Relaxed structures from a DFT study of Re on In's site in InAl3P4 (P-43m)

They can include metastable forms and reference structures, such as a clean host or a free molecule. Learned potentials proposed many of the starting structures, and made any amorphous part.

A periodic cell (Al18In5P24Re), relaxed in DD-RSH-CAM with forces of up to 0.12 eV/Å left:
48
Lattice="-5.5794 -5.5794 5.5794 -5.5794 5.5794 5.5794 -5.5794 0 -11.1589" pbc="T T T"
Al -8.336 0.033 -8.396
P -7.05 1.497 -7.031
Al -8.39 -2.803 -5.611
In -5.582 0.016 -5.583
Al -8.394 2.837 -5.575
P -9.819 -4.231 -4.263
P -7.05 -1.469 -4.145
P -12.624 -1.435 -4.111
P -9.691 1.461 -4.13
Al -11.164 -2.809 -2.83
Al -8.36 -0.001 -2.8
Al -2.747 0.004 -2.76
Al -11.139 2.837 -2.836
P -7.05 -4.13 -1.488
P -9.694 -1.478 -1.487
P -4.121 -1.452 -1.471
P -12.598 1.497 -1.495
P -7.024 1.455 -1.46
P -9.695 4.14 -1.463
P -15.382 -1.312 -1.348
Al -8.36 -2.796 -0.009
In -11.151 0.009 -0.038
In -5.559 0.008 0.016
Al -8.36 2.801 -0.01
P -1.337 -1.316 1.335
P -9.693 1.457 1.445
P -7.029 4.141 1.446
P -9.671 -4.13 1.47
P -7.022 -1.473 1.464
P -12.596 -1.444 1.451
P -4.123 1.501 1.481
Al -13.974 0.003 2.744
Al -11.142 -2.789 2.784
Al -5.557 -2.805 2.81
Al -8.36 -0.003 2.782
Al -11.161 2.792 2.774
Al -5.583 2.843 2.82
P -9.672 -1.472 4.124
P -4.097 -1.434 4.094
P -7.033 1.465 4.11
P -6.903 -4.228 4.244
Re -5.574 -5.572 5.571
Al -8.331 -2.803 5.592
In -11.139 0.013 5.561
In -5.573 0.008 5.568
Al -8.327 2.836 5.561
P -9.677 1.497 7.013
Al -8.384 0.036 8.376

A periodic cell (Al18In5P24Re, charge -1, net moment 1 μB), relaxed in DD-RSH-CAM:
48
Lattice="-5.5794 -5.5794 5.5794 -5.5794 5.5794 5.5794 -5.5794 0 -11.1589" pbc="T T T"
P -7.045 1.486 -7.041
Al -8.409 -2.835 -5.596
In -5.579 0.016 -5.592
Al -8.384 2.849 -5.606
P -9.824 -4.261 -4.285
P -7.057 -1.462 -4.154
P -12.61 -1.443 -4.126
P -9.693 1.486 -4.138
Al -11.149 -2.844 -2.865
Al -5.59 -2.773 -2.803
Al -13.943 0.023 -2.791
Al -8.366 0.014 -2.81
Al -11.164 2.858 -2.844
Al -2.744 0.025 -2.744
P -7.051 -4.121 -1.482
P -9.7 -1.477 -1.503
P -4.125 -1.449 -1.468
P -12.591 1.494 -1.494
P -7.02 1.464 -1.463
P -9.688 4.142 -1.472
P -15.324 -1.3 -1.391
Al -8.361 -2.774 -0.008
In -11.148 0.007 -0.042
In -5.566 0.007 0.022
Al -8.359 2.809 -0.01
P -12.595 -1.444 1.448
P -1.391 -1.293 1.37
P -9.697 1.467 1.447
P -9.672 -4.122 1.465
P -7.018 -1.475 1.482
P -4.129 1.495 1.48
P -7.034 4.144 1.454
Al -13.978 0.024 2.727
Al -11.134 -2.772 2.783
Al -5.572 -2.843 2.847
Al -8.355 0.012 2.791
Al -2.777 0.019 2.771
Al -5.561 2.859 2.827
P -9.663 -1.465 4.134
P -4.11 -1.446 4.11
P -7.033 1.488 4.121
P -6.901 -4.258 4.268
Al -8.311 -2.832 5.581
In -11.141 0.015 5.568
In -5.571 0.007 5.568
Al -8.336 2.851 5.593
Re -5.569 5.521 5.565
P -9.68 1.486 7.023

A periodic cell (Al18In5P24Re, charge +4), relaxed in DD-RSH-CAM:
48
Lattice="-5.5794 -5.5794 5.5794 -5.5794 5.5794 5.5794 -5.5794 0 -11.1589" pbc="T T T"
P -6.867 -1.275 -9.862
Al -8.407 0.123 -8.322
P -7.05 1.489 -6.986
Al -8.314 -2.753 -5.666
Re -11.158 -5.543 -5.577
In -5.593 -0.008 -5.528
Al -8.339 2.779 -5.466
P -9.852 -4.242 -4.266
P -7.057 -1.499 -4.113
P -9.697 1.428 -4.122
Al -2.838 -0.075 -2.823
Al -8.353 -0.03 -2.777
Al -11.037 2.773 -2.759
Al -5.586 2.76 -2.775
Al -11.24 -2.752 -2.742
P -7.046 -4.126 -1.496
P -9.67 -1.515 -1.485
P -7.05 1.443 -1.453
P -12.578 1.487 -1.488
P -4.16 -1.439 -1.446
P -9.704 4.162 -1.435
Al -8.369 -2.845 -0.001
In -11.1 -0.012 -0.042
In -5.631 -0.015 0.029
Al -8.366 2.772 -0.002
P -12.568 -1.433 1.44
P -9.685 1.443 1.446
P -7.03 4.166 1.425
P -9.692 -4.127 1.49
P -7.063 -1.513 1.478
P -4.165 1.486 1.482
Al -5.496 -2.753 2.734
Al -5.698 2.776 2.75
Al -13.897 -0.075 2.812
Al -8.383 -0.031 2.771
Al -11.154 2.758 2.765
P -9.678 -1.502 4.106
P -4.096 -1.446 4.093
P -7.036 1.428 4.114
P -6.89 -4.249 4.274
In -11.138 -0.007 5.516
Al -8.392 2.773 5.463
In -5.573 0.005 5.571
Al -8.423 -2.75 5.663
P -9.688 1.485 6.987
P -7.055 -1.435 7.055
Al -8.325 0.12 8.312
P -9.879 -1.275 9.861

A periodic cell (Al18In5P24Re, charge -4, net moment 2 μB), relaxed in DD-RSH-CAM:
48
Lattice="-5.5794 -5.5794 5.5794 -5.5794 5.5794 5.5794 -5.5794 0 -11.1589" pbc="T T T"
P -7.045 1.462 -7.045
Al -8.455 -2.868 -5.565
In -5.574 0.009 -5.59
Al -8.428 2.834 -5.634
P -9.831 -4.265 -4.258
P -7.06 -1.46 -4.153
P -9.699 1.468 -4.126
Al -11.144 -2.872 -2.883
Al -11.204 2.845 -2.863
Al -5.596 -2.75 -2.785
Al -8.372 0.004 -2.799
Al -13.993 -0.007 -2.739
Al -2.723 0.033 -2.719
P -7.06 -4.111 -1.466
P -9.721 -1.469 -1.487
P -4.103 -1.468 -1.454
P -12.614 1.473 -1.468
P -7.024 1.476 -1.462
P -9.704 4.122 -1.482
P -15.357 -1.334 -1.376
Al -8.364 -2.736 0.001
In -11.171 -0.008 -0.018
In -5.559 -0.007 0.007
Al -8.369 2.824 -0.004
P -12.631 -1.461 1.447
P -1.368 -1.324 1.361
P -9.677 -4.111 1.461
P -7.004 -1.465 1.483
P -9.71 1.475 1.456
P -4.124 1.475 1.466
P -7.037 4.123 1.474
Al -14.013 0.033 2.715
Al -2.742 -0.011 2.731
Al -11.142 -2.749 2.774
Al -8.362 0.001 2.792
Al -5.589 -2.875 2.881
Al -5.54 2.843 2.859
P -9.677 -1.462 4.142
P -4.102 -1.46 4.104
P -7.048 1.471 4.126
P -6.908 -4.263 4.254
Al -8.282 -2.862 5.56
In -11.162 0.004 5.581
In -5.577 -0.018 5.571
Al -8.309 2.839 5.636
Re -5.574 5.526 5.571
P -7.048 -1.454 7.048
P -9.695 1.461 7.039

A periodic cell (Al18In5P24Re, charge -3, net moment 1 μB), relaxed in DD-RSH-CAM with forces of up to 0.11 eV/Å left:
48
Lattice="-5.5794 -5.5794 5.5794 -5.5794 5.5794 5.5794 -5.5794 0 -11.1589" pbc="T T T"
P -9.68 -1.472 -7.048
P -7.06 1.49 -7.046
Al -8.436 -2.885 -5.577
In -11.142 -0.007 -5.593
In -5.59 0.031 -5.595
Al -8.401 2.882 -5.625
Re -11.142 5.533 -5.591
P -9.806 -4.302 -4.247
P -7.068 -1.456 -4.161
P -12.601 -1.464 -4.129
P -9.691 1.501 -4.144
Al -11.135 -2.881 -2.881
Al -11.177 2.886 -2.862
Al -5.59 -2.745 -2.797
Al -13.943 0.006 -2.777
Al -8.368 0.03 -2.815
Al -2.741 0.041 -2.756
P -7.029 -4.099 -1.459
P -9.703 -1.461 -1.505
P -4.118 -1.435 -1.465
P -12.589 1.496 -1.499
P -7.017 1.486 -1.467
P -9.69 4.15 -1.47
P -15.326 -1.267 -1.393
Al -8.352 -2.735 -0.006
In -11.145 0.021 -0.041
In -5.561 0.022 0.023
Al -8.356 2.83 -0.008
P -9.678 -4.098 1.446
P -12.592 -1.431 1.449
P -1.377 -1.263 1.372
P -6.998 -1.463 1.492
P -9.692 1.485 1.454
P -4.121 1.499 1.484
P -7.022 4.151 1.451
Al -13.968 0.043 2.74
Al -11.124 -2.746 2.777
Al -8.338 0.028 2.797
Al -2.765 0.004 2.757
Al -5.537 2.888 2.847
Al -5.572 -2.888 2.869
P -9.643 -1.459 4.137
P -7.024 1.504 4.13
P -6.91 -4.302 4.235
Al -8.273 -2.877 5.562
In -11.117 0.026 5.575
Al -8.309 2.885 5.612
P -9.651 1.49 7.028

A periodic cell (Al18In5P24Re, charge +3, net moment 1 μB), relaxed in DD-RSH-CAM:
48
Lattice="-5.5794 -5.5794 5.5794 -5.5794 5.5794 5.5794 -5.5794 0 -11.1589" pbc="T T T"
P -7.045 1.482 -7.005
Al -8.321 -2.779 -5.666
In -5.584 -0.007 -5.546
Al -8.342 2.797 -5.499
P -9.852 -4.227 -4.264
P -12.446 4.251 -4.27
P -7.058 -1.496 -4.133
P -9.688 1.438 -4.133
Al -11.213 -2.775 -2.767
Al -2.817 -0.068 -2.812
Al -8.352 -0.024 -2.789
Al -11.06 2.8 -2.796
Al -5.571 2.764 -2.781
P -7.044 -4.131 -1.503
P -9.676 -1.507 -1.491
P -4.16 -1.448 -1.461
P -7.039 1.445 -1.463
P -12.567 1.481 -1.501
P -9.696 4.152 -1.446
Al -8.361 -2.83 -0.01
In -11.105 -0.008 -0.043
In -5.614 -0.007 0.017
Al -8.362 2.779 -0.011
P -12.562 -1.443 1.438
P -9.685 1.446 1.442
P -7.03 4.156 1.421
P -9.68 -4.129 1.481
P -7.042 -1.505 1.469
P -4.16 1.484 1.483
Al -5.511 -2.778 2.745
Al -13.908 -0.068 2.79
Al -8.371 -0.025 2.765
Al -2.81 0.095 2.807
Al -11.156 2.764 2.757
Al -5.669 2.803 2.771
P -9.664 -1.499 4.109
P -4.093 -1.455 4.087
P -7.036 1.438 4.111
P -6.874 -4.226 4.248
P -4.293 4.255 4.257
In -11.135 -0.008 5.52
Al -8.381 2.793 5.48
Re -5.577 -5.557 5.575
Al -8.401 -2.777 5.647
In -5.568 0.009 5.563
P -7.047 -1.445 7.048
P -9.68 1.476 6.99
Al -8.331 0.092 8.329

A periodic cell (Al18In5P24Re, charge -2), relaxed in DD-RSH-CAM:
48
Lattice="-5.5794 -5.5794 5.5794 -5.5794 5.5794 5.5794 -5.5794 0 -11.1589" pbc="T T T"
P -7.046 1.474 -7.066
P -9.686 -1.464 -7.038
Al -8.403 -2.852 -5.583
In -5.578 0.022 -5.599
Al -8.368 2.852 -5.625
P -9.817 -4.282 -4.317
P -7.053 -1.449 -4.153
P -9.685 1.496 -4.151
Al -11.142 -2.868 -2.897
Al -11.169 2.864 -2.861
Al -5.59 -2.765 -2.805
Al -13.929 0.012 -2.774
Al -8.371 0.022 -2.815
Al -2.753 0.04 -2.72
P -7.046 -4.115 -1.482
P -9.699 -1.48 -1.509
P -4.14 -1.445 -1.457
P -12.583 1.496 -1.496
P -7.029 1.472 -1.46
P -9.684 4.152 -1.489
P -15.299 -1.294 -1.386
In -11.138 0.011 -0.052
Al -8.358 -2.763 -0.008
In -5.579 0.012 0.031
Al -8.361 2.828 -0.008
P -12.581 -1.442 1.438
P -1.415 -1.288 1.366
P -9.693 1.471 1.444
P -9.674 -4.113 1.463
P -7.017 -1.477 1.491
P -4.14 1.496 1.483
P -7.038 4.156 1.468
Al -13.97 0.039 2.701
Al -11.134 -2.765 2.786
Al -8.349 0.022 2.797
Al -2.791 0.008 2.756
Al -5.557 2.866 2.844
Al -5.577 -2.869 2.878
P -9.668 -1.452 4.131
P -7.038 1.497 4.136
P -6.911 -4.275 4.298
Al -8.319 -2.847 5.57
In -11.139 0.021 5.577
In -5.569 -0.002 5.568
Al -8.351 2.856 5.612
Re -5.571 5.485 5.563
P -7.031 -1.457 7.02
P -9.674 1.474 7.048

A periodic cell (Al18In5P24Re, charge -2, net moment 2 μB), relaxed in DD-RSH-CAM:
48
Lattice="-5.5794 -5.5794 5.5794 -5.5794 5.5794 5.5794 -5.5794 0 -11.1589" pbc="T T T"
P -7.064 1.489 -7.04
Al -8.413 -2.864 -5.582
In -5.593 0.018 -5.611
Al -8.409 2.881 -5.622
P -9.779 -4.275 -4.214
P -7.054 -1.463 -4.156
P -12.598 -1.473 -4.137
P -9.692 1.491 -4.141
Al -11.135 -2.861 -2.851
Al -11.178 2.875 -2.859
Al -5.591 -2.77 -2.791
Al -13.946 -0.01 -2.791
Al -8.365 0.019 -2.817
Al -2.757 0.025 -2.776
P -7.028 -4.119 -1.452
P -9.696 -1.462 -1.495
P -4.12 -1.444 -1.472
P -12.591 1.482 -1.503
P -7.021 1.47 -1.466
P -9.691 4.131 -1.468
Al -8.36 -2.768 -0.007
In -11.155 0.009 -0.039
In -5.562 0.01 0.018
Al -8.362 2.807 -0.007
P -9.695 -4.119 1.437
P -1.365 -1.273 1.365
P -7.03 4.134 1.449
P -7.022 -1.46 1.478
P -12.6 -1.44 1.454
P -9.703 1.47 1.451
P -4.13 1.484 1.486
Al -5.585 -2.863 2.832
Al -11.134 -2.771 2.773
Al -13.964 0.026 2.759
Al -8.355 0.02 2.798
Al -2.774 -0.011 2.771
Al -5.546 2.876 2.842
P -9.666 -1.466 4.133
P -4.119 -1.478 4.116
P -7.03 1.491 4.125
P -6.943 -4.277 4.197
Re -5.57 -5.564 5.57
Al -8.307 -2.863 5.564
In -11.125 0.015 5.588
In -5.568 -0.001 5.567
Al -8.312 2.88 5.606
P -9.657 1.486 7.021
P -9.776 -1.274 9.774
